amorphous In-Zn oxide (In:Zn = 5:1), O atom (bonded to 2 In and 2 Zn at 1.97 to 2.27 Å), defect-free, quenched sample 3 by r2SCAN meta-GGA (remark: such values missed their lab check; a learned potential made the glass) => ¹⁷O quadrupolar coupling constant C_Q -2.58 MHz, quadrupole asymmetry parameter η 0.19
Ru substitution at W paired with a neighbouring H adatom, free-standing 2D 2H-WS2 by HSE06 hybrid DFT (remark: such sites, shapes and spins missed their lab check) => net spin polarization N_↑ − N_↓ in the 0 charge state 1 μ_B, Ru–S bond length to the nearest neighbor (q = 0) 2.29 angstrom, Bader charge of Ru for the defect in charge state 0 0.48 e, H–S bond length to the nearest neighbor (q = 0) 1.36 angstrom, height of hydrogen above the surface atomic plane of the 2D layer (charge state 0) 1.08 angstrom, Bader charge of H for the defect in charge state 0 -0.01 e
a 4-atom Fe cluster on bare rutile TiO2(110), lowest form found, unreacted with the surface by rev-vdW-DF2 (remark: the same calculation in r2SCAN+rVV10 missed its lab check; depends on the slab's thickness) => energy per atom to break the cluster up completely into isolated adatoms on the surface 0.48 eV, energy required to detach a single atom from the cluster onto the bare surface as an isolated adatom 0.94 eV, E_f/atom, referenced to the bulk metal 1.66 eV, per-atom atomisation energy of the adsorbed cluster into gas-phase atoms, leaving the clean slab 3.37 eV, fragmentation energy, N → 2 + 2 atoms, both fragments adsorbed 1.63 eV
an extra Ru atom in amorphous GeO2, charge +1, Fermi level at mid-gap, mean over cells' lowest sites by DD-PBE0 on r²SCAN geometries (remark: not checked against measurements; a learned potential made the glass) => incorporation energy relative to an isolated Ru atom -3.49 eV
Cl/Si(100) at a coverage of 13.5 atoms/nm² (starting from the clean p(2×2) buckled-dimer surface), one impact of a neutral 25 eV Ar atom, 0° off-normal, 0 K slab, initial line of flight 1.76 Å from Cl (z = 2.7 Å) and 1.50 Å from Si (z = 7.7 Å), depth z positive into the slab from the outermost host atom by r²SCAN molecular dynamics (remark: one trajectory, not a mean) => r(projectile–nearest atom) at t = 1.2 fs 3.69 angstrom, r(projectile–nearest atom) at t = 7.1 fs 3.21 angstrom, r(projectile–nearest atom) at t = 13 fs 2.79 angstrom, r(projectile–nearest atom) at t = 19.1 fs 2.47 angstrom, r(projectile–nearest atom) at t = 25.3 fs 2.25 angstrom, r(projectile–nearest atom) at t = 31.7 fs 2.25 angstrom
Si3H8(ads) → SiH3SiH2SiH2(ads) + H(ads) on C54 TiSi2(111) (Si termination, CH3 precoverage 10.3 nm⁻²), 1.36 nm² of surface per periodic cell by rev-vdW-DF2 (remark: this method missed its lab check on clean surfaces' barriers; the layer has a lower arrangement that the search missed; the surface itself rearranges; the layer rearranges into a lower form than its reference; may include a further rebuilding of the surface; the barrier may be too low, as DFT didn't follow the whole path) => transition-state energy relative to the gas-phase reactant 1.27 eV
arsenic-substituted Al0.67Sc0.33N in the layered hexagonal structure held planar, with 4.17% of anion sites occupied by As, σ = 0, single SQS configuration, Al32Sc16N46As2 by HSE06 on r²SCAN+rVV10 geometries (remark: not checked against measurements) => relative energy with respect to the wurtzite phase 148.9 meV per formula unit
near-interface O dangling bond bonded to two Hf for a-HfO2 on 1L-WSe2, 1.2 Å into the amorphous HfO2 from interface 2, total charge 0, reaction: O-H + H′2 → O-H′ + HH′ by r²SCAN+rVV10 (remark: one path at one site in one model; an end point may not be fully relaxed; more than one step, with one saddle converged; only H's modes are counted; not checked against measurements) => ZPE correction to the forward barrier (H) -0.125 eV, ZPE correction to the forward barrier (D) -0.088 eV, ΔE_ZPE,rev (H) -0.124 eV, ΔZPE‡_rev (D) -0.088 eV, ΔZPE of reaction for H 0.000 eV, ΔZPE of reaction for D 0.000 eV
amorphous In-Ga-Zn oxide (In:Ga:Zn = 3:2:1), Ga atom (bonded to 5 O; 3.81 Å from the defect) at interstitial H (charge -1; as H on metal; nearest metals Zn at 1.7 Å, In at 1.8 Å, In at 2.6 Å, In at 3.3 Å and Ga at 3.7 Å) by HSE06 on r²SCAN geometries (remark: such values missed their lab check; a learned potential made the glass; usually not the lowest form at this charge; the sign means little, as η is near 1) => ⁷¹Ga C_Q -12.8 MHz
non-crystalline TiSi2O6, one N2 molecule, at one cell's bottleneck, in a ring of 3 Ti, 3 Si and 6 O atoms, centred 2.08 Å from the nearest atom of the undisturbed glass, closest contact N to O 2.59 Å by r²SCAN+rVV10 (remark: not checked against measurements; a learned potential made the glass) => percolation barrier for permeation through the glass, measured from the free gas 1.13 eV, energy barrier for diffusion along the easiest path through the glass (highest point minus lowest-energy site) 1.43 eV, ZPE correction to the permeation barrier 0.06 eV
fluorinated wurtzite ZnO(10-10), with 11.9 F per nm², C atom (bonded to 3 H and Si; one of 3 alike) of intact adsorbed SiMe3Cl, coverage 0.75 per nm² by HSE06 ΔSCF on r²SCAN+rVV10 geometries (remark: not checked against measurements; the surface is metastable, as it has a lower form; at best metastable, as a reacted form is lower; a bond of the surface opens) => core-level shift (CLS) of C 1s relative to the C atom with 3 H and one Si as nearest neighbors in the free Me3SiCl molecule 0.67 eV
a single Mo adatom at a B step (with a triangular microfacet) of Zr(0001) by DFT (PBEsol) (remark: the adatom is metastable, as it's lower once it enters or rearranges the surface) => adsorption energy difference between the foot of the step and the terrace (step minus terrace, negative if the step is favored) -1.360 eV
bare W(110), surface W atom (bonded to 10 W, and to C of the adsorbate; level with the adsorbate-free surface's top heavy atom; one of 2 alike) beside the adsorbed product of the step AlMe2* → AlMe* + Me* (earlier: AlMe3 monomer dissociates at its bond to Me), coverage 0.88 per nm² by PBEsol ΔSCF on r²SCAN+rVV10 geometries (remark: its lab check passed, but had no case like this; the product may have lower forms) => EB(W 4f7/2) (EF = 0, calibrated to one experimental line) 31.20 eV, W 4f7/2 binding energy shift relative to the substrate peak -0.19 eV
monoclinic HfO2 (P21/c), Al on Hf's site next to W on Hf's site, charge -1, spin 1, about C1 symmetry, nucleus: Hf with 7 O at 2.02 to 2.32 Å, 3.35 Å from the atom with the most spin by DD-PBE0 on HSE06 geometries => net spin within the atom's Voronoi cell 0.004 electrons
amorphous In2O3 (a-In2O3), O atom (bonded to 4 In; 2.71 Å from the defect) at interstitial H (charge -1; as H on metal; nearest metals In at 1.9 Å, In at 2.0 Å, In at 2.8 Å, In at 3.3 Å and In at 3.6 Å) by HSE06 on r²SCAN geometries (remark: such values missed their lab check; a learned potential made the glass; usually not the lowest form at this charge; the sign means little, as η is near 1) => ¹⁷O quadrupolar coupling constant C_Q 2.91 MHz
α-alumina, Cl–Ga defect pair (Cl_O–Ga_Al), charge 0, spin 1/2, about C1 symmetry, nucleus: Cl with 3 Al at 2.13 to 2.23 Å and 1 Ga at 2.43 Å, part of the defect, 2.43 Å from the atom with the most spin by r²SCAN on HSE06 geometries (remark: this charge is never the stable one) => net spin within the atom's Voronoi cell 0.046 electrons
wurtzite aluminum nitride, Ge–O defect pair (Ge_Al–O_N), charge -1, spin 1/2, about C1 symmetry, nucleus: Ge with 2 N at 1.98 to 2.02 Å, part of the defect and with the most spin by DD-PBE0 on HSE06 geometries (remark: this charge is never the stable one) => CQ(⁷³Ge) -46.9 MHz, net spin within the atom's Voronoi cell 0.341 electrons
B1 magnesium oxide, Ni-for-Mg substitution (Ni_Mg), charge -1, spin 1/2, about D2h symmetry, nucleus: O with 5 Mg at 2.05 to 2.09 Å and 1 Ni at 2.15 Å, 2.15 Å from the atom with the most spin, mean of 2 alike by PBEsol on HSE06 geometries (remark: not a gapped ground state in this method) => isotropic part of the ¹⁷O hyperfine tensor -27.3 MHz, A_dip(¹⁷O) (A∥ = A_iso + 2A_dip) -5.48 MHz, ¹⁷O CQ -1.28 MHz, net spin within the atom's Voronoi cell 0.028 electrons
gaseous CrOBr, name: bromooxochromium by binary-encounter-Bethe (BEB) theory on G0W0 levels//ωB97X-D3(BJ) (remark: not checked against measurements) => total electron impact ionisation cross-section at 70 eV 9.15 Å², total electron impact ionisation cross-section at 100 eV 9.04 Å², total electron impact ionisation cross-section at 200 eV 7.46 Å², total electron impact ionisation cross-section at 500 eV 4.57 Å², total electron impact ionisation cross-section at 1000 eV 2.82 Å²
Al(CH3CH(CH2)CH3)2(N(CH3)2) adsorbed on Al-terminated D023-ZrAl3(110) by rev-vdW-DF2 (remark: this method missed its lab check; some starts fell apart, so it may be short-lived) => energy of adsorption (negative = exothermic) -2.04 eV, formation energy taking Al(s), CH4(g), NH3(g) and H2(g) as the reference states 4.69 eV
amorphous InGaZnO4 with a surface OH density of 6.9 nm⁻², C atom (bonded to 3 H and In; C-In 2.18 Å) of intact adsorbed (3-dimethylaminopropyl)dimethylindium, adsorbed at a surface density of 0.86 × 10¹⁴ per cm² by r²SCAN ΔSCF on r²SCAN+rVV10 geometries (remark: not checked against measurements; one small patch, and a learned potential made the glass; the surface is metastable, as it has a lower form; partly dissociated, with a bond stretched by over 18%; a bond of the surface opens) => core-level C 1s binding-energy shift (relative to C bonded to 3 H and In in gaseous InMe2(dmp)) -0.63 eV, initial-state part of the C 1s shift (relative to C bonded to 3 H and In in gaseous InMe2(dmp)) 0.12 eV, final-state (screening) part of the C 1s shift (relative to C bonded to 3 H and In in gaseous InMe2(dmp)) -0.75 eV
α-cristobalite SiO2(101) with 4.9 single silanols per nm², reaction O-H* + ZnMe2 → O-ZnMe* + CH4 (first ligand exchange), 1.63 nm² cell by HSE06-D3(BJ)//r²SCAN+rVV10 (remark: not checked against measurements) => reactant adsorption energy (negative if bound) -0.54 eV, energy of reaction ΔEr (reactants and products both separated) -1.28 eV, energy of reaction with all products still adsorbed, relative to the isolated reactants -1.43 eV, ΔE_des (gaseous product) 0.15 eV
the reaction Ti(CH3)Cp2* → TiCp2* + CH3* on Si/Ti-terminated Ti5Si3(0001) by harmonic transition-state theory on RPBE//rev-vdW-DF2 (remark: the program warned about an electronic state; an adsorbate's ring lies on the surface, and has nearly left its metal) => log10 of the forward rate constant in s⁻¹ at 200 °C 7.5, log10 of the forward rate constant in s⁻¹ at 300 °C 8.6, log10 of the forward rate constant in s⁻¹ at 400 °C 9.3
PbZrO3 (lead zirconate) (Pbam, no. 55), Mo-for-Zr substitution (Mo_Zr) by r2SCAN meta-GGA (remark: the spin is unsure) => local magnetic moment on the Mo atom in charge state -1, within its PAW sphere 2.42 μ_B
subsurface N_i in Cu(111), N coverage 5.9 atoms/nm² (3 per cell), most weakly bound atom at its most stable site 2.15–4.3 Å below the surface, the rest staying adsorbed by r²SCAN+rVV10 on rescaled rev-vdW-DF2 geometries (remark: the same calculation in rev-vdW-DF2 missed its lab check on pure metals; this atom moved to a lower site on the surface, so it may no longer be the most weakly bound; a whole plane shifted sideways, so it may depend on the slab's size; reference state: metastable, as a structure with two adatoms bonded lies lower) => energy referenced to nitrogen adsorbed on the surface 0.54 eV
nonpolar orthorhombic Pbcn polymorph of HfO2 at an Be cation fraction of 3.12% and a compensating O-vacancy site fraction of 1.56%, εxx = εyy = -2% referred to the polar phase's (001) plane, this phase's own lowest-energy orientation, one SQS realization, Hf31BeO63 by r²SCAN+rVV10 => mean Bader charge on Be atoms 1.76 e, mean Bader charge on Hf atoms 2.73 e, mean Bader charge on O atoms -1.37 e
splitting of surface-bound Si3H8 into adsorbed SiH3SiHSiH3 and one hydrogen adatom on the silicon-terminated (110) face of Mo3Si precovered with 5.9 iodine atoms per square nanometer, 1.35 nm² of surface per periodic cell by r²SCAN+rVV10//rev-vdW-DF2 (remark: the same calculation in rev-vdW-DF2 missed its lab check on clean surfaces' barriers; the layer rearranges into a higher form than its reference, and a lower one may exist) => transition-state energy relative to the gas-phase reactant 0.71 eV
zinc-blende InAs (F-43m), Mo on In's site, charge +1, 2 unpaired electrons, no free-carrier scattering, 1e20 defects/cm³ by PBEsol (partly with r²SCAN force constants) + T-matrix and Boltzmann transport (remark: the same calculation in r2SCAN missed its lab check on dopants that give free carriers; the defect's scattering is probably a little low; leaves out scattering by the defect's spin or reorientation; the host's gap nearly or wholly closes in this functional) => thermal conductivity (lattice part, 200 K) 21.5 W m-1 K-1, thermal conductivity (lattice part, 400 K) 10.9 W m-1 K-1, thermal conductivity (lattice part, 600 K) 7.00 W m-1 K-1
ZrSiO4 (I41/amd), La on Zr's site next to a vacancy of O, charge 0, spin 1/2, about Cs symmetry, nucleus: O with 1 Si at 1.61 Å and 2 Zr at 2.22 to 2.26 Å, 1.61 Å from the atom with the most spin by DD-PBE0 on HSE06 geometries (remark: this charge is never the stable one) => isotropic part of the ¹⁷O hyperfine tensor -55.0 MHz, A_dip(¹⁷O) (A∥ = A_iso + 2A_dip) -14.2 MHz, ¹⁷O CQ 3.47 MHz, net spin within the atom's Voronoi cell 0.088 electrons
splitting of surface-bound SiH2I2 into adsorbed SiH2I and one iodine adatom on the silicon-terminated (10-12) face of TaSi2 precovered with 9.2 chlorine atoms per square nanometer, 1.53 nm² of surface per periodic cell by r²SCAN+rVV10//rev-vdW-DF2 (remark: the same calculation in rev-vdW-DF2 missed its lab check on clean surfaces' barriers; the surface itself rearranges; the layer rearranges into a lower form than its reference; it may split as it lands; the layer has a lower arrangement that the search missed; the barrier may be too high, as the path starts above the reactants' lowest state; counts from the reactant's rearranged layer; the top may be too high, as its layer is in a higher form than the reactant's; may include a further rebuilding of the surface; the layer is metastable; DFT didn't follow the whole path) => reaction barrier measured from the adsorbed reactant 2.72 eV
(111) face of TiN with NH filling all positions of the missing next nitrogen layer, O atom (in HO2; bonded to H and O, and to Ti of the surface; donating an H bond to N) of reacted O3 (split into HO2 (with H from the slab, on Ti) and O (on Ti)), adsorbed at a surface density of 1.08 × 10¹⁴ per cm² by RPBE ΔSCF on r²SCAN+rVV10 geometries (remark: its lab check passed, but had no case like this; an idealized termination; other products may be lower) => EB(O 1s) (EF = 0, calibrated to one experimental line) 532.55 eV
Hf at the Σ13 (431)[-111] symmetric tilt grain boundary in bcc Mo, substituting for Mo 1.7 Å from the boundary plane, one solute atom per 1.01 nm² by r2SCAN meta-GGA (remark: this method missed its lab check) => dopant or impurity segregation energy, bulk Mo substitutional site as zero (negative if trapped) 0.10 eV